Computed values

[DFT (r2SCAN)] hexagonal IrSc6Te2 (P-62m): root-mean-square Fermi velocity = 1.77 10⁵ m/s
[DFT (r2SCAN)] orthorhombic In5Th3 (Cmcm): root-mean-square Fermi velocity = 3.67 10⁵ m/s
[DFT (r2SCAN)] Sc4Sn3 (I-43d): root-mean-square Fermi velocity = 1.74 10⁵ m/s
[DFT (r2SCAN)] ZrMnAs (F-43m): root-mean-square Fermi velocity = 1.54 10⁵ m/s, excess of the majority spin's squared plasma frequency over the minority's = -3.3 eV²
[DFT (r2SCAN)] hexagonal PtBaP (P-6m2): root-mean-square Fermi velocity = 6.60 10⁵ m/s, difference between the highest and the lowest plasma frequency in r2SCAN = 4.46 eV
[DFT (r2SCAN)] La2CCl (P63/mmc): root-mean-square Fermi velocity = 4.87 10⁵ m/s, ratio of the middle to the lowest plasma frequency = 4.5
[DFT (r2SCAN)] orthorhombic PtScGe (Pnma): root-mean-square Fermi velocity = 5.39 10⁵ m/s, ratio of the highest to the lowest plasma frequency = 1.46
[DFT (r2SCAN)] tetragonal Al2IrMg (P4_2/mnm): root-mean-square Fermi velocity = 2.68 10⁵ m/s
[DFT (r2SCAN)] cubic triiron silicide (Pm-3m): root-mean-square Fermi velocity = 5.34 10⁵ m/s, excess of the majority spin's squared plasma frequency over the minority's = 18.7 eV²
[DFT (r2SCAN)] tetragonal Sn2Sc4Ge (I-42d): root-mean-square Fermi velocity = 1.86 10⁵ m/s
[DFT (r2SCAN)] cubic HgAuMn2 (Fm-3m): root-mean-square Fermi velocity = 6.99 10⁵ m/s
[DFT (r2SCAN)] hexagonal In3Y3Lu2 (P6_3/mcm): root-mean-square Fermi velocity = 1.75 10⁵ m/s
[DFT (r2SCAN)] tetragonal BiPbRh2Cs (P4/nmm): root-mean-square Fermi velocity = 5.11 10⁵ m/s, ratio of the middle to the lowest plasma frequency = 5.2
[DFT (r2SCAN)] shandite-type Pb2Pd3Se2: root-mean-square Fermi velocity = 2.92 10⁵ m/s, ratio of the middle to the lowest plasma frequency = 1.0
[DFT (r2SCAN)] hexagonal MoTaB4 (P6/mmm): root-mean-square Fermi velocity = 6.84 10⁵ m/s
[DFT (r2SCAN)] tetragonal W3P (I-42m): root-mean-square Fermi velocity = 2.81 10⁵ m/s
[DFT (r2SCAN)] L12 FePd3 (Pm-3m): root-mean-square Fermi velocity = 6.22 10⁵ m/s, excess of the majority spin's squared plasma frequency over the minority's = 20.7 eV²
[DFT (r2SCAN)] YNbCo2Ge2Si2 (Immm): root-mean-square Fermi velocity = 3.01 10⁵ m/s, ratio of the highest to the lowest plasma frequency = 1.31
[DFT (r2SCAN)] MnFe2Pd (Fm-3m): root-mean-square Fermi velocity = 4.55 10⁵ m/s, excess of the majority spin's squared plasma frequency over the minority's = 18.5 eV²
[DFT (r2SCAN)] tetragonal NiFeMn4 (P4/mmm): root-mean-square Fermi velocity = 3.11 10⁵ m/s
[DFT (r2SCAN)] orthorhombic GaPdY (Pnma): root-mean-square Fermi velocity = 4.42 10⁵ m/s, ratio of the highest to the lowest plasma frequency = 1.34
[DFT (r2SCAN)] Ru3RhGe4 (R3): root-mean-square Fermi velocity = 2.31 10⁵ m/s
[DFT (r2SCAN)] orthorhombic BiPdSr (Pnma): root-mean-square Fermi velocity = 4.27 10⁵ m/s, ratio of the middle to the lowest plasma frequency = 1.2
[DFT (r2SCAN)] orthorhombic OsYB2 (Pnma): root-mean-square Fermi velocity = 2.12 10⁵ m/s